Computed values

| Crystal | Space group | System | Theory | Remark | Energy of formation [eV/atom] |
|---|---|---|---|---|---|
| Ti2ZnGe3 | Amm2 | - | DFT (PBEsol) | - | -0.5 |
| As1 Hf2 Mg2 Pt4 Sb3 | C2, #5 | - | HSE06 hybrid DFT | doubtful: it includes the strain energy of another functional's geometry | -1.0 |
| In4 N3 P1 | P63mc, #186 | - | r2SCAN meta-GGA | - | -0.1 |
| S3 Sb2 | P21/m, #11 | isolated sheet, 1L | rVV10 | - | -0.2 |
| As1 Ga2 In2 P3 | P3m1, #156 | - | r2SCAN meta-GGA | - | -0.4 |
| TaMoSe4 | Cm | - | BEEF-vdW | doubtful: it includes the strain energy of another functional's geometry | -0.7 |
| Al3 Pt1 Ta1 Ti1 | P63mc, #186 | - | BLYP | - | -0.6 |
| Bi1 In1 Se2 | R-3m, #166 | - | optB86b-vdW | doubtful: it includes the strain energy of another functional's geometry | -0.4 |